Al3As2Sb (P3m1)
functional: SCAN+rVV10
computed band gap: 0.92 eV